{"compound": "Au2ZnAl2", "space_group": "Pmmn", "system": "(001) surface", "method": "r2SCAN", "surface energy [J/m2]": 1.05}
{"compound": "Mg3MnRh4", "space_group": "Im-3m", "method": "r2SCAN", "formation energy [eV/atom]": -0.48}